Calculated properties

Al2BeGe2As4 (space group C2, monoclinic) | r²SCAN+rVV10 | cell volume per atom 21.4 Å³ per atom